Task: estimate the PBEsol result for the (001) surface plane of TiNiAl2 in No. 63 (12.5 Å thick film).
Answer: specific surface energy 2.35 J/m2